Calculated properties

| Crystal | Case | Theory | Remark | Result |
|---|---|---|---|---|
| reaction Mo(CH3)Cp2Cl* → MoCp2Cl* + CH3* on Mo(110) | - | harmonic transition-state theory on rev-vdW-DF2 | this method missed its lab check on barriers; the barrier may be far too high, as the path may not begin at the reactant's lowest pose; no saddle was found on the path | log10 of the forward rate constant in s⁻¹ at 200 °C 7.1; log10 of the forward rate constant in s⁻¹ at 300 °C 8.1; log10 of the forward rate constant in s⁻¹ at 400 °C 8.8; log10 of the reverse rate constant in s⁻¹ at 300 °C, per site at unit coverages 5.6 |
| the reaction Ru(EtCp)(dmpd)* → Ru(dmpd)* + (EtCp)* on Ru(0001) precovered with 5.0 O per nm² | 1.59 nm² cell, dmpd: 2,4-dimethylpentadienyl | harmonic transition-state theory on optB88-vdW//rev-vdW-DF2 | the same calculation in rev-vdW-DF2 missed its lab check on clean surfaces' barriers; the saddle is mainly another motion than the bond's breaking; may be too fast, as any rise to the separated fragments isn't counted | log10 of the forward rate constant in s⁻¹ at 200 °C -6.9; log10 of the forward rate constant in s⁻¹ at 300 °C -3.4; log10 of the forward rate constant in s⁻¹ at 400 °C -0.9; log10(s$_{r}$) at 300 °C, with s$_{r}$ the reactive sticking coefficient without blocking by the layer -6.0 |
| elementary step RhH(PF$_{3}$)$_{2}$* + * → RhH(PF$_{3}$)* + PF$_{3}$* on Rh(111) | - | harmonic transition-state theory on RPBE//rev-vdW-DF2 | a bond is so stretched that an adsorbate may be little more than its pieces; a ligand is bound by another atom than usual | log10 of the forward rate constant in s⁻¹ at 200 °C 12.5; log10 of the forward rate constant in s⁻¹ at 300 °C 12.5; log10 of the forward rate constant in s⁻¹ at 400 °C 12.6 |
| *Ir(CH$_{2}$CHCH$_{2}$)$_{3}$ + *O → *Ir(CH$_{2}$CHCH$_{2}$)$_{2}$(CH$_{2}$CHCH) + *OH on Ir(211) | - | harmonic transition-state theory on r²SCAN+rVV10//rev-vdW-DF2 | the same calculation in rev-vdW-DF2 missed its lab check on barriers | log10 of the forward rate constant in site⁻¹ s⁻¹ at 200 °C and unit coverages -9.7; log10 of the forward rate constant in site⁻¹ s⁻¹ at 300 °C and unit coverages -5.9; log10 of the forward rate constant in site⁻¹ s⁻¹ at 400 °C and unit coverages -3.2; log10 of the reverse rate constant in s⁻¹ at 300 °C, per site at unit coverages -10.6 |